DFT results

1. Ti5Mn4Al (P4/mmm): DFT-r2SCAN perceptual lightness L* 78, colour parameter a* 0.00, colour coordinate b* 1, C* 1
2. Ta2AlC (R3m): DFT-r2SCAN perceptual lightness L* 74, colour parameter a* 2, colour coordinate b* 1, C* 2